First-principles data

crystal	symmetry	case	method	remark	result
monoclinic Si$_2$GeO$_6$	C2	substitutional Ag on the Ge site, 1-in-4 replacement	PBE	-	lattice constant a 8.852 Å; lattice constant b 4.960 Å; lattice constant c 5.748 Å; mean distance from the doped site to its 4 nearest neighbours 1.986 Å; change in volume per atom 2.663 %
orthorhombic IrNiSi$_2$	Pmc2$_1$	(010)-oriented surface, 6.0-Å-thick slab	PBE	-	surface energy 2.6 J/m2
hexagonal NaMo$_3$Se$_3$	P6$_3$/m	substitutional Ca on the Na site, 1-in-4 replacement	r²SCAN	-	lattice constant a 8.708 Å; lattice constant c 4.482 Å; mean distance from the doped site to its 12 nearest neighbours 3.352 Å; change in volume per atom -1.712 %
tetragonal ReNCl$_4$	I4	neutral Cl antisite on the N site, 24-atom host supercell	r2SCAN+rVV10	doubtful	net spin moment of the cell 2 μB
InGa5P6	P1	neutral Ga vacancy (site 4 of 5), 24-atom cell	PBEsol	doubtful	net spin moment of the cell 0.222 μB; largest spin moment on one atom 0.040 μB
NbWMo	Fmm2	(010) surface, 6.8 Å film	PBE	-	density of states within about 0.2 eV of the Fermi level 1.091 states/eV per atom
zinc-blende AlAs	F-43m	Si substituting for Al, 1 in 16	PBE	-	substitution energy 2.0 eV
trigonal ordered CuAl$_{0.5}$Ga$_{0.5}$O$_2$	P$\bar{3}$m1	substitutional Zn on the Cu site, 1-in-8 replacement	r²SCAN	doubtful	net spin moment of the cell 0.937 μB
CdI2-type HfS$_2$	-	-	optB86b-vdW	doubtful: it includes the strain energy of another functional's geometry	energy of formation -1.7 eV/atom
pyrite-type SiP2	Pa-3	neutral B interstitial, 24-atom cell, P-rich	PET-OMAD-S (machine-learned potential)	-	defect formation energy 1.2 eV
tetragonal ordered NaTa$_{0.5}$Nb$_{0.5}$O$_3$	P4mm	-	MACE-MPA-0 (machine-learned potential)	-	elastic constant C44 45.24 GPa; highest zone-centre vibration of the computed cell 891.2 cm⁻¹; Poisson's ratio (Hill average) 0.294; longitudinal speed of sound in a polycrystal 6.405 km/s; transverse speed of sound in a polycrystal 3.460 km/s; elastic Debye temperature 490.2 K
trigonal AgIn	P3m1	(11$\bar{2}$0)-oriented surface, 8.2-Å-thick slab	PBE	-	surface energy 0.4 J/m2